Relaxed structures from a DFT study of a Ge dangling bond (backed by two O and one Ge) near the interface of GeO2 on Ge(001) (model 2)

They can include metastable forms and reference structures, such as a clean host or a free molecule. Learned potentials proposed many of the starting structures, and made any amorphous part.

A reaction's end (Ge124H4O64), relaxed in r2SCAN:
192
Lattice="11.3532 0 0 0 11.3532 0 -0.3471 0.6245 28.2975" pbc="T T T"
O 11.107 2.527 0.063
Ge 4.562 4.327 0.093
O 6.169 8.172 0.088
O 0.624 8.36 0.148
Ge 7.629 1.674 0.181
O 3.966 9.786 0.316
O 9.856 10.171 0.862
O 9.537 4.526 1.005
Ge 5.196 8.966 1.328
Ge 2.903 5.7 1.43
Ge 5.849 2.835 1.543
Ge 11.061 9.015 1.527
Ge 8.388 5.728 1.643
Ge 8.704 11.343 1.619
Ge 0.37 2.451 1.738
Ge 2.24 0.767 1.753
Ge 1.364 4.414 2.846
Ge 4.121 7.288 2.843
Ge 9.802 7.321 2.847
Ge 6.903 10.15 2.802
Ge 4.186 1.649 2.956
Ge 1.286 10.225 2.989
Ge 9.916 1.508 3.108
Ge 6.962 4.388 3.07
Ge 11.252 5.863 4.236
Ge 5.572 0.179 4.337
Ge 2.712 8.699 4.295
Ge 8.315 8.689 4.264
Ge 8.451 2.995 4.409
Ge 2.796 3.11 4.374
Ge 5.542 5.913 4.357
Ge 11.259 0.131 4.556
Ge 1.285 7.277 5.722
Ge 4.157 10.097 5.745
Ge 1.382 1.636 5.798
Ge 6.982 1.593 5.785
Ge 4.146 4.509 5.819
Ge 9.883 4.452 5.751
Ge 6.996 7.287 5.773
Ge 9.739 10.059 5.793
Ge 2.767 0.186 7.183
Ge 8.385 0.171 7.209
Ge -0.063 3.042 7.197
Ge 5.576 3.049 7.186
Ge 2.702 5.901 7.205
Ge 8.435 5.856 7.161
Ge 5.572 8.701 7.188
Ge 11.202 8.66 7.173
Ge 4.161 1.619 8.609
Ge 9.839 1.605 8.592
Ge 1.318 4.457 8.644
Ge 7.006 4.457 8.596
Ge 9.827 7.247 8.627
Ge 4.152 7.291 8.616
Ge 1.295 10.124 8.556
Ge 6.975 10.126 8.631
Ge 5.575 0.222 10.027
Ge 2.745 3.029 10.049
Ge 8.42 3.034 9.999
Ge 5.575 5.856 10.033
Ge 2.719 8.728 9.98
Ge 8.393 8.673 10.017
Ge -0.089 11.543 10.018
Ge -0.11 5.85 10.063
Ge 6.983 1.663 11.437
Ge 1.344 7.298 11.417
Ge 4.133 10.147 11.394
Ge 9.835 10.087 11.404
Ge 1.323 1.61 11.475
Ge 4.172 4.436 11.489
Ge 9.81 4.422 11.464
Ge 6.969 7.285 11.472
Ge 8.376 11.514 12.744
Ge -0.08 8.68 12.833
Ge 5.505 8.732 12.831
Ge -0.112 3.027 12.893
Ge 8.387 5.842 12.879
Ge 2.76 5.91 12.86
Ge 2.792 11.553 12.867
Ge 5.592 3.049 12.956
Ge 9.763 1.524 14.18
Ge 9.898 7.216 14.247
Ge 1.379 10.081 14.224
Ge 6.929 10.181 14.187
Ge 1.33 4.514 14.264
Ge 4.122 7.345 14.343
Ge 4.216 1.549 14.368
Ge 7.001 4.487 14.419
Ge 8.272 8.59 15.416
Ge -0.085 11.493 15.508
Ge 8.331 2.854 15.636
Ge 2.761 3.076 15.59
Ge -0.107 5.846 15.794
Ge 5.85 6.298 15.772
Ge 2.688 8.711 15.811
Ge 5.688 11.509 15.841
O 7.106 7.478 16.147
H 3.592 3.941 16.547
Ge 1.147 1.76 16.81
Ge 10.076 3.975 16.895
O 8.825 9.359 16.898
Ge 4.091 10.148 17.22
Ge 7.157 1.525 17.32
Ge 1.058 7.468 17.274
Ge 10.371 10.096 17.284
O 5.253 6.223 17.46
O -0.001 2.921 17.575
O 0.015 8.751 17.908
O 5.923 2.698 18.017
Ge 2.615 0.544 18.338
O 9.179 4.333 18.42
O 4.608 8.973 18.492
O 10.127 11.273 18.545
O 1.656 6.589 18.734
Ge 5.337 7.403 18.769
O 3.327 2.021 19.086
O 7.521 10.492 19.077
Ge 8.596 0.618 19.264
Ge 4.996 2.382 19.453
O 1.733 10.915 19.528
O 6.844 7.781 19.599
Ge 9.758 4.347 20.03
O 4.438 6.454 19.968
O 5.568 0.884 20.163
O 10.784 5.699 20.343
Ge 1.181 5.903 20.259
Ge 7.343 9.309 20.304
O 10.804 2.839 20.455
O 1.805 4.24 20.488
H 10.227 2.041 20.577
O 5.168 3.647 20.637
O 8.472 3.992 21.114
Ge 5.055 5.306 21.126
O 8.871 9.005 21.101
Ge 1.147 11.178 21.133
Ge 1.026 3.016 21.446
O 10.781 11.07 21.397
O 1.713 1.452 21.547
O 6.361 9.99 21.624
O 1.59 6.854 21.657
O 6.551 5.862 21.837
Ge 5.711 11.598 21.768
O 1.815 9.914 22.099
O 4.023 8.28 22.348
Ge 9.76 9.942 22.28
O 3.881 5.359 22.424
Ge 7.878 4.939 22.468
O 4.194 11.313 22.59
O 6.486 1.495 22.695
Ge 3.022 6.853 22.671
O 9.238 5.919 22.934
Ge 3.368 9.821 22.868
O 0.449 3.53 22.986
O 10.438 8.632 23.213
O 8.809 11.003 23.301
O 7.426 3.921 23.792
Ge 9.372 7.396 23.857
O 7.718 7.98 23.995
Ge 6.697 2.386 24.171
O 0.617 11.124 24.229
O 2.658 6.938 24.381
H 1.307 10.454 24.377
O 3.008 9.736 24.597
O 2.548 2.734 24.73
Ge 0.889 3.276 24.676
Ge 8.453 11.244 24.998
O 5.311 2.818 25.127
O 7.842 1.524 25.167
O 0.662 4.855 25.328
O 10.219 7.108 25.338
O 5.124 8.111 25.347
Ge 3.373 8.194 25.388
Ge 6.826 8.504 25.413
O -0.14 2.136 25.499
O 7.129 10.229 25.554
Ge 0.098 11.766 25.762
Ge 3.791 2.747 25.961
O 9.834 11.133 26.074
Ge 10.758 5.699 26.189
O 9.364 4.69 26.514
O 7.535 7.572 26.709
O 3.809 1.287 26.933
O 2.535 8.132 26.897
O 3.477 4.132 26.988
O 1.247 11.328 27.006
H 6.614 1.815 27.205
O 5.338 6.089 27.628
O 0.187 6.318 27.61
Ge 2.662 11.789 27.984
Ge 9.155 3.871 28.061
Ge 1.311 7.595 28.076
Ge 6.594 7.225 28.151

A reaction's end (Ge124H4O64), relaxed in r2SCAN:
192
Lattice="11.3532 0 0 0 11.3532 0 -0.3471 0.6245 28.2975" pbc="T T T"
O 11.11 2.516 0.062
Ge 4.566 4.323 0.091
O 6.187 8.171 0.101
Ge 7.634 1.671 0.173
O 0.658 8.39 0.165
O 3.963 9.779 0.324
O 9.86 10.171 0.87
O 9.538 4.503 1.02
Ge 5.198 8.962 1.327
Ge 2.901 5.701 1.415
Ge 5.855 2.83 1.539
Ge 11.067 9.018 1.534
Ge 8.393 5.72 1.634
Ge 8.705 11.344 1.618
Ge 2.242 0.757 1.745
Ge 0.373 2.443 1.736
Ge 1.367 4.412 2.837
Ge 4.119 7.281 2.838
Ge 9.806 7.314 2.842
Ge 6.904 10.148 2.801
Ge 4.188 1.643 2.949
Ge 1.288 10.226 2.997
Ge 9.918 1.506 3.11
Ge 6.965 4.385 3.066
Ge 11.255 5.857 4.232
Ge 5.573 0.176 4.336
Ge 2.715 8.694 4.295
Ge 8.318 8.684 4.258
Ge 8.453 2.994 4.408
Ge 2.8 3.106 4.366
Ge 5.542 5.909 4.352
Ge 11.26 0.131 4.56
Ge 1.287 7.272 5.721
Ge 4.16 10.093 5.745
Ge 1.387 1.635 5.796
Ge 6.985 1.589 5.785
Ge 9.887 4.449 5.751
Ge 4.148 4.503 5.816
Ge 6.998 7.282 5.769
Ge 9.74 10.053 5.79
Ge 2.769 0.183 7.182
Ge 8.388 0.163 7.208
Ge -0.058 3.038 7.196
Ge 5.577 3.044 7.185
Ge 2.704 5.893 7.202
Ge 8.437 5.852 7.159
Ge 5.575 8.695 7.186
Ge 11.202 8.655 7.171
Ge 4.164 1.614 8.61
Ge 9.845 1.597 8.589
Ge 1.321 4.451 8.646
Ge 7.008 4.452 8.595
Ge 9.829 7.241 8.628
Ge 4.155 7.284 8.613
Ge 1.294 10.12 8.553
Ge 6.979 10.117 8.632
Ge 8.427 3.028 9.994
Ge 5.576 5.849 10.034
Ge 2.717 8.721 9.973
Ge 8.394 8.664 10.023
Ge -0.088 11.536 10.021
Ge 5.579 11.568 10.027
Ge 2.747 3.023 10.053
Ge -0.107 5.845 10.064
Ge 6.994 1.656 11.431
Ge 1.348 7.295 11.415
Ge 4.131 10.139 11.384
Ge 9.837 10.079 11.41
Ge 1.324 1.605 11.48
Ge 4.174 4.431 11.493
Ge 9.814 4.413 11.465
Ge 6.97 7.274 11.479
Ge -0.079 8.668 12.837
Ge 5.492 8.722 12.825
Ge 8.378 11.509 12.751
Ge -0.109 3.024 12.902
Ge 5.605 3.038 12.949
Ge 8.391 5.827 12.886
Ge 2.761 5.908 12.863
Ge 2.792 11.538 12.864
Ge 9.771 1.51 14.191
Ge 1.388 10.063 14.225
Ge 6.92 10.167 14.178
Ge 1.331 4.52 14.271
Ge 9.903 7.199 14.254
Ge 4.222 1.541 14.351
Ge 6.993 4.477 14.428
Ge 4.123 7.341 14.352
Ge 8.264 8.574 15.395
Ge -0.038 11.51 15.51
Ge 8.393 2.898 15.646
Ge 2.797 3.093 15.567
Ge -0.103 5.846 15.818
Ge 5.851 6.297 15.784
Ge 2.68 8.697 15.824
Ge 5.631 11.448 15.843
O 7.117 7.467 16.167
H 3.639 3.951 16.521
Ge 1.207 1.776 16.792
O 8.826 9.425 16.827
Ge 10.106 3.984 16.963
Ge 7.059 1.592 17.197
Ge 1.054 7.469 17.303
Ge 4.05 10.12 17.279
Ge 10.388 10.104 17.253
O 0.054 2.917 17.547
O 5.234 6.204 17.459
O -0.007 8.763 17.907
O 5.921 2.72 18.039
Ge 2.601 0.554 18.37
O 9.206 4.245 18.467
O 4.565 8.926 18.524
O 9.998 11.249 18.527
O 1.674 6.633 18.752
Ge 5.293 7.353 18.798
Ge 8.361 0.45 18.927
O 7.333 10.36 18.982
O 3.344 2.012 19.114
Ge 5.002 2.385 19.492
O 1.602 11.007 19.509
O 6.799 7.718 19.634
O 4.398 6.396 19.978
Ge 9.858 4.231 20.082
O 5.628 0.892 20.164
H 8.504 1.161 20.268
O 10.774 5.718 20.266
Ge 1.168 5.9 20.267
Ge 7.287 9.254 20.314
O 10.846 2.833 20.462
O 1.875 4.292 20.526
O 5.176 3.632 20.681
O 8.856 9.052 21.029
O 8.444 4.001 21.066
Ge 5.032 5.292 21.175
Ge 1.093 11.266 21.156
Ge 0.957 3.053 21.397
O 10.739 11.06 21.382
O 1.702 1.499 21.603
O 1.569 6.893 21.65
O 6.341 9.982 21.621
Ge 5.708 11.597 21.781
O 6.528 5.853 21.871
O 1.804 9.955 22.041
O 3.995 8.292 22.344
Ge 9.744 9.935 22.261
Ge 7.881 4.913 22.433
O 3.868 5.375 22.474
O 4.181 11.324 22.57
O 6.497 1.477 22.708
Ge 2.987 6.864 22.67
Ge 3.333 9.838 22.839
O 9.233 5.9 22.913
O 0.523 3.635 22.985
O 10.412 8.603 23.163
O 8.772 10.96 23.301
O 7.434 3.913 23.78
Ge 9.363 7.37 23.835
O 7.713 7.97 23.986
Ge 6.712 2.385 24.176
O 0.59 11.078 24.21
O 2.627 6.962 24.383
H 1.295 10.425 24.366
Ge 0.914 3.285 24.648
O 2.993 9.754 24.576
O 2.558 2.694 24.753
Ge 8.455 11.233 24.998
O 5.329 2.811 25.142
O 7.85 1.515 25.172
O 10.237 7.086 25.302
O -0.139 2.133 25.439
O 0.712 4.822 25.418
O 5.114 8.127 25.352
Ge 3.363 8.216 25.371
Ge 6.821 8.5 25.401
O 7.134 10.22 25.567
Ge 0.101 11.772 25.729
Ge 3.805 2.737 25.967
O 9.841 11.137 26.07
Ge 10.773 5.695 26.184
O 9.367 4.701 26.52
O 7.531 7.564 26.696
O 2.535 8.158 26.891
O 3.84 1.292 26.967
O 3.49 4.128 26.99
O 1.264 11.346 26.971
H 6.616 1.8 27.205
O 5.34 6.091 27.634
O 0.15 6.366 27.614
Ge 2.665 11.783 27.972
Ge 9.162 3.867 28.054
Ge 6.602 7.222 28.143
Ge 1.313 7.61 28.062

A reaction's end (Ge124H4O64), relaxed in r2SCAN:
192
Lattice="11.3532 0 0 0 11.3532 0 -0.3471 0.6245 28.2975" pbc="T T T"
O 11.101 2.525 0.053
Ge 4.57 4.335 0.085
O 6.188 8.188 0.099
Ge 7.628 1.674 0.166
O 0.663 8.401 0.167
O 3.953 9.778 0.318
O 9.852 10.174 0.863
O 9.527 4.51 1.014
Ge 5.189 8.967 1.326
Ge 2.896 5.699 1.419
Ge 5.847 2.833 1.532
Ge 11.057 9.021 1.532
Ge 8.384 5.726 1.633
Ge 8.696 11.346 1.613
Ge 2.223 0.754 1.736
Ge 0.36 2.447 1.729
Ge 1.356 4.412 2.837
Ge 4.109 7.286 2.838
Ge 9.796 7.318 2.841
Ge 6.893 10.154 2.8
Ge 4.173 1.644 2.937
Ge 1.273 10.229 2.998
Ge 9.906 1.51 3.105
Ge 6.953 4.389 3.062
Ge 11.243 5.86 4.232
Ge 5.558 0.182 4.331
Ge 2.702 8.697 4.294
Ge 8.305 8.688 4.258
Ge 8.44 2.997 4.406
Ge 2.786 3.104 4.363
Ge 5.53 5.911 4.352
Ge 11.245 0.136 4.56
Ge 1.274 7.275 5.721
Ge 4.145 10.098 5.743
Ge 1.371 1.639 5.797
Ge 6.968 1.595 5.782
Ge 4.133 4.505 5.814
Ge 9.872 4.452 5.75
Ge 6.984 7.286 5.769
Ge 9.724 10.058 5.792
Ge 2.753 0.186 7.183
Ge 8.367 0.168 7.208
Ge -0.075 3.042 7.197
Ge 5.56 3.048 7.185
Ge 2.688 5.895 7.203
Ge 8.42 5.855 7.16
Ge 5.558 8.699 7.186
Ge 11.187 8.658 7.172
Ge 4.145 1.618 8.612
Ge 9.825 1.601 8.589
Ge 1.302 4.455 8.647
Ge 6.991 4.455 8.596
Ge 9.81 7.245 8.629
Ge 4.137 7.288 8.614
Ge 1.278 10.124 8.556
Ge 6.957 10.124 8.634
Ge 8.406 3.03 9.997
Ge 5.557 5.853 10.035
Ge 2.7 8.725 9.977
Ge 8.375 8.671 10.02
Ge -0.109 11.538 10.022
Ge 5.555 11.573 10.032
Ge 2.726 3.026 10.055
Ge 11.225 5.847 10.066
Ge 6.971 1.66 11.437
Ge 1.325 7.299 11.417
Ge 4.109 10.144 11.397
Ge 9.814 10.084 11.413
Ge 1.3 1.607 11.481
Ge 4.153 4.435 11.494
Ge 9.792 4.415 11.469
Ge 6.952 7.282 11.476
Ge -0.107 8.668 12.841
Ge 5.484 8.729 12.83
Ge 8.355 11.511 12.757
Ge -0.132 3.024 12.907
Ge 8.368 5.834 12.884
Ge 2.738 5.914 12.861
Ge 2.761 11.543 12.875
Ge 5.581 3.044 12.953
Ge 9.727 1.529 14.201
Ge 1.351 10.061 14.237
Ge 6.9 10.177 14.196
Ge 1.304 4.528 14.269
Ge 9.878 7.199 14.263
Ge 4.102 7.35 14.344
Ge 4.204 1.539 14.356
Ge 6.975 4.487 14.426
Ge 8.243 8.577 15.414
Ge -0.08 11.521 15.52
Ge 2.776 3.1 15.554
Ge 8.325 2.886 15.663
Ge -0.134 5.834 15.828
Ge 5.824 6.3 15.773
Ge 2.666 8.702 15.826
Ge 5.639 11.485 15.854
O 7.079 7.481 16.171
H 3.603 3.949 16.529
Ge 1.192 1.78 16.782
O 8.834 9.365 16.882
Ge 10.064 3.966 16.963
Ge 7.081 1.558 17.283
Ge 1.071 7.433 17.302
Ge 10.398 10.043 17.251
Ge 4.052 10.128 17.267
O 5.198 6.202 17.446
O 0.018 2.896 17.539
O 0.027 8.742 17.931
O 5.836 2.701 18.002
Ge 2.591 0.563 18.358
O 9.222 4.238 18.502
O 4.53 8.923 18.522
O 9.988 11.133 18.648
O 1.7 6.606 18.752
Ge 5.273 7.354 18.78
O 7.313 10.42 18.974
O 3.294 2.009 19.158
Ge 8.215 0.616 19.353
Ge 4.964 2.391 19.479
H 10.478 10.951 19.48
O 1.53 11.087 19.508
O 6.789 7.729 19.589
O 4.405 6.396 19.983
Ge 9.919 4.168 20.095
O 5.579 0.891 20.17
O 10.835 5.657 20.301
Ge 1.224 5.874 20.277
Ge 7.262 9.272 20.261
O 10.945 2.781 20.441
O 1.956 4.276 20.548
O 5.179 3.624 20.675
O 8.843 9.057 20.972
O 8.549 3.908 21.132
Ge 5.075 5.288 21.157
Ge 1.173 11.266 21.205
O 10.804 10.934 21.257
Ge 1.025 3.046 21.413
O 1.638 6.878 21.65
O 6.35 9.984 21.612
O 1.742 1.486 21.714
O 6.613 5.831 21.769
Ge 5.729 11.604 21.788
O 1.902 9.93 22.014
Ge 9.733 9.91 22.214
Ge 7.922 4.886 22.419
O 4.061 8.277 22.379
O 3.959 5.378 22.498
O 4.239 11.32 22.648
O 6.526 1.496 22.69
Ge 3.047 6.848 22.683
O 9.261 5.882 22.92
Ge 3.403 9.822 22.875
O 0.561 3.667 22.979
O 10.406 8.591 23.126
O 8.834 10.996 23.25
O 7.393 3.946 23.782
Ge 9.374 7.358 23.828
O 7.724 7.956 23.977
Ge 6.725 2.392 24.168
O 0.613 11.066 24.154
H 1.304 10.4 24.324
O 2.661 6.938 24.391
Ge 0.931 3.295 24.643
O 2.993 9.731 24.592
O 2.573 2.698 24.753
Ge 8.483 11.24 24.952
O 7.889 1.524 25.139
O 5.347 2.772 25.156
O 10.261 7.094 25.29
O -0.127 2.119 25.393
O 0.716 4.815 25.439
O 5.13 8.138 25.36
Ge 3.376 8.195 25.389
Ge 6.838 8.505 25.39
O 7.153 10.23 25.504
Ge 0.125 11.761 25.68
Ge 3.817 2.738 25.971
O 9.869 11.116 26.02
Ge 10.774 5.7 26.186
O 9.361 4.713 26.513
O 7.545 7.59 26.7
O 2.544 8.135 26.904
O 1.287 11.332 26.919
O 3.84 1.305 26.986
O 3.508 4.144 26.973
H 6.618 1.804 27.192
O 5.34 6.11 27.63
O 0.136 6.375 27.619
Ge 9.152 3.875 28.048
Ge 2.655 11.779 27.963
Ge 6.604 7.239 28.14
Ge 1.308 7.61 28.073

A reaction's end (Ge124H4O64), relaxed in HSE06:
192
Lattice="11.3532 0 0 0 11.3532 0 -0.3471 0.6245 28.2975" pbc="T T T"
O 11.117 2.519 0.098
Ge 4.58 4.327 0.11
Ge 7.651 1.682 0.195
O 6.214 8.177 0.153
O 0.662 8.369 0.197
O 3.987 9.808 0.359
O 9.853 10.162 0.9
O 9.544 4.515 1.038
Ge 2.906 5.705 1.413
Ge 5.208 8.971 1.354
Ge 11.068 9.017 1.547
Ge 5.866 2.835 1.557
Ge 8.402 5.729 1.649
Ge 8.709 11.344 1.634
Ge 2.25 0.762 1.772
Ge 0.383 2.444 1.764
Ge 1.375 4.419 2.847
Ge 4.116 7.287 2.847
Ge 6.906 10.157 2.821
Ge 9.81 7.321 2.86
Ge 4.198 1.651 2.966
Ge 1.287 10.227 3.01
Ge 9.921 1.505 3.127
Ge 6.971 4.395 3.08
Ge 11.261 5.862 4.242
Ge 2.714 8.697 4.305
Ge 8.32 8.691 4.271
Ge 5.577 0.183 4.352
Ge 8.456 2.997 4.418
Ge 2.806 3.113 4.374
Ge 5.542 5.916 4.359
Ge 11.264 0.131 4.575
Ge 1.29 7.274 5.73
Ge 1.393 1.64 5.799
Ge 6.989 1.594 5.796
Ge 4.153 4.509 5.824
Ge 9.892 4.451 5.756
Ge 7 7.285 5.775
Ge 4.161 10.094 5.751
Ge 9.741 10.055 5.801
Ge 2.772 0.185 7.185
Ge 8.39 0.166 7.215
Ge -0.054 3.039 7.198
Ge 5.579 3.048 7.19
Ge 2.706 5.896 7.208
Ge 8.439 5.854 7.161
Ge 5.578 8.697 7.191
Ge 11.203 8.656 7.177
Ge 4.165 1.615 8.611
Ge 9.849 1.6 8.59
Ge 1.323 4.452 8.647
Ge 7.011 4.455 8.597
Ge 9.829 7.241 8.631
Ge 4.158 7.286 8.614
Ge 1.294 10.122 8.553
Ge 6.98 10.118 8.635
Ge 8.429 3.029 9.992
Ge 5.577 5.85 10.033
Ge 2.719 8.723 9.968
Ge 8.394 8.663 10.022
Ge -0.087 11.537 10.021
Ge 5.58 11.569 10.026
Ge 2.748 3.022 10.052
Ge -0.106 5.844 10.063
Ge 6.994 1.657 11.427
Ge 1.352 7.293 11.409
Ge 4.131 10.139 11.379
Ge 9.837 10.079 11.405
Ge 1.324 1.604 11.477
Ge 4.176 4.43 11.488
Ge 9.816 4.412 11.461
Ge 6.969 7.274 11.477
Ge 8.376 11.508 12.745
Ge -0.077 8.668 12.823
Ge 5.488 8.72 12.819
Ge -0.109 3.023 12.896
Ge 5.604 3.035 12.941
Ge 8.391 5.824 12.878
Ge 2.764 5.905 12.855
Ge 2.791 11.536 12.856
Ge 9.77 1.509 14.182
Ge 9.906 7.199 14.235
Ge 1.387 10.058 14.212
Ge 6.916 10.164 14.168
Ge 4.221 1.539 14.339
Ge 1.333 4.518 14.262
Ge 4.123 7.336 14.346
Ge 6.991 4.474 14.417
Ge 8.265 8.568 15.376
Ge -0.039 11.505 15.495
Ge 8.392 2.898 15.636
Ge 2.797 3.089 15.559
Ge -0.104 5.844 15.799
Ge 5.857 6.291 15.769
Ge 2.669 8.686 15.811
Ge 5.624 11.446 15.828
O 7.141 7.438 16.126
H 3.641 3.946 16.513
Ge 1.202 1.772 16.779
O 8.829 9.423 16.797
Ge 10.107 3.987 16.948
Ge 7.052 1.589 17.181
Ge 10.381 10.099 17.233
Ge 1.042 7.461 17.294
Ge 4.04 10.114 17.256
O 5.258 6.208 17.443
O 0.05 2.916 17.517
O -0.015 8.76 17.873
O 5.92 2.707 18.03
Ge 2.594 0.54 18.354
O 9.223 4.28 18.448
O 4.577 8.915 18.477
O 9.987 11.254 18.49
O 1.635 6.622 18.746
Ge 5.3 7.352 18.779
Ge 8.36 0.449 18.907
O 7.341 10.363 18.98
O 3.359 1.979 19.091
Ge 5.002 2.38 19.477
O 1.604 10.994 19.497
O 6.792 7.729 19.622
O 4.408 6.398 19.954
Ge 9.835 4.254 20.072
O 5.649 0.915 20.174
H 8.512 1.175 20.238
O 10.753 5.729 20.283
Ge 1.141 5.907 20.269
Ge 7.285 9.256 20.304
O 10.812 2.858 20.464
O 1.83 4.298 20.534
O 5.146 3.642 20.646
O 8.418 4.024 21.04
O 8.843 9.059 21.028
Ge 1.081 11.257 21.134
Ge 5.016 5.292 21.154
Ge 0.925 3.051 21.392
O 10.736 11.04 21.382
O 1.668 1.497 21.559
O 1.566 6.894 21.642
O 6.337 9.987 21.599
Ge 5.703 11.595 21.774
O 6.503 5.834 21.869
O 1.797 9.965 22.032
O 3.973 8.293 22.335
Ge 9.738 9.923 22.26
Ge 7.859 4.906 22.423
O 3.851 5.383 22.444
O 4.169 11.312 22.533
O 6.481 1.44 22.74
Ge 2.978 6.866 22.662
Ge 3.321 9.838 22.823
O 9.199 5.893 22.915
O 0.511 3.59 22.993
O 10.386 8.581 23.152
O 8.795 10.945 23.319
O 7.421 3.891 23.757
Ge 9.343 7.357 23.834
O 7.7 7.955 24.005
Ge 6.712 2.372 24.183
O 0.629 11.056 24.266
O 2.647 6.965 24.376
H 1.367 10.447 24.43
O 3.005 9.749 24.558
Ge 0.921 3.279 24.652
O 2.573 2.729 24.763
Ge 8.466 11.231 25.006
O 7.852 1.505 25.171
O 5.337 2.788 25.155
O 10.21 7.064 25.296
O 0.692 4.82 25.395
O 5.112 8.149 25.377
Ge 3.365 8.219 25.366
Ge 6.821 8.5 25.413
O -0.1 2.123 25.465
O 7.155 10.211 25.57
Ge 0.116 11.766 25.761
Ge 3.813 2.746 25.976
O 9.85 11.146 26.072
Ge 10.772 5.692 26.18
O 9.384 4.695 26.552
O 7.522 7.576 26.712
O 2.522 8.17 26.875
O 3.817 1.307 26.975
O 3.527 4.132 27.004
O 1.26 11.36 27.022
H 6.641 1.82 27.217
O 0.169 6.372 27.588
O 5.351 6.106 27.68
Ge 2.674 11.79 27.998
Ge 9.181 3.875 28.087
Ge 1.319 7.611 28.053
Ge 6.613 7.234 28.164
